Simulation summary

## (100)-oriented Ge2 N1 Sc2 Y2 surface [#139], 6.4 Å film
PET-OMAD-S (machine-learned potential) results
E_surf: 1.4 J/m2

## Mn1 O4 Ti1 [#66]
PBEsol results
maximum spin magnetic moment on a single atom: 2.474 Bohr magnetons

## AuAg2In [P-3m1], (10-10) surface, 13.1 Å film
HSEsol results
remark: doubtful
density of states within about 0.2 eV of the Fermi energy: 0.248 states/eV per atom

## Co2 Ga1 Y2 [#127], neutral gallium-on-cobalt antisite (GaCo), 30-atom cell
r2SCAN results
greatest distance moved by any host atom: 0.144 angstrom

## (010)-oriented Cu1 Rh3 Zn2 surface [#65], 18.9 Å film
r2SCAN results
density of states within about 0.2 eV of the Fermi energy: 1.108 states/eV per atom

## YAgSe2 [P-3m1], (11-20) surface, 12.1 Å film
mBEEF results
remark: doubtful: it includes the strain energy of another functional's geometry
E_surf: 0.5 J/m2

## Br2 I1 Zr1 [#38], selenium incorporated on the iodine sublattice (SeI), 1 in 8
r2SCAN+D3(BJ)-ATM results
substitution energy: -0.2 eV

## Al1 Ru4 Ta2 Ti1 [#166]
PBEsol results
lowest optical phonon frequency at Γ (imaginary shown as negative): 109.4 cm^-1